{"compound": "(100) silicon substrate, originally bare with buckled dimers in a p(2×2) pattern, that has taken up 10.2 × 10¹⁴ F atoms cm⁻²", "system": "recoil ejection of SiF2 from the surface, 5.413 eV of recoil energy imparted along the outward normal to the entire SiF₂ moiety, attached via 2 Si–Si bonds with its Si lying 1.49 Å beneath the topmost atom, 1.18 nm² simulation cell, 0 K, single run", "method": "r²SCAN molecular dynamics", "m(SiF₂) within the atomic spheres at t = 14.33 fs [Bohr magnetons]": 0.00, "m(SiF₂) within the atomic spheres at t = 28.68 fs [Bohr magnetons]": 0.00, "m(SiF₂) within the atomic spheres at t = 48.59 fs [Bohr magnetons]": 0.00, "m(SiF₂) within the atomic spheres at t = 87.82 fs [Bohr magnetons]": 0.20, "m(SiF₂) within the atomic spheres at t = 149.93 fs [Bohr magnetons]": 0.00, "m(SiF₂) within the atomic spheres at t = 198.97 fs [Bohr magnetons]": 0.00}